First-principles data

TlCuNpS3 (space group Cmcm, #63) | DFT-r2SCAN | N_v at 300 K: 2.2e+20 cm⁻³ | energy offset ΔE to the next same-spin valence band: 0.00 eV | energy distance to the opposite-spin VBM: 0.12 eV
VRuRh (space group P3m1, #156) | DFT-r2SCAN | mean atomic volume: 13.5 A^3/atom